DFT results

[HSE06] hexagonal GaN, manganese–oxygen defect pair (MnGa–ON), charge +1, spin 2, about Cs symmetry, nucleus: Ga with 4 N at 1.94 to 1.95 Å, 3.11 Å from the atom with the most spin, mean of 2 alike: quadrupole coupling eQVzz/h of ⁶⁹Ga = 4.80 MHz, field-gradient asymmetry η = 0.87, net spin on the atom (in its Voronoi cell) = 0.010 electrons, net s spin on the atom (in its PAW sphere) = 0.003 electrons, net p spin on the atom (in its PAW sphere) = 0.005 electrons, net d spin on the atom (in its PAW sphere) = 0.002 electrons